Calculated properties

* nickel (No. 225), interstitial Br diffusion, ferromagnetic phase, highest saddle-point configuration of the 3D diffusion pathway, 4 Ni in the first shell of Br: RPBE shortest Br-Ni distance 2.09 Å, distance of Br from the nearest ideal Ni site 1.47 Å, length of Br's hop 1.17 Å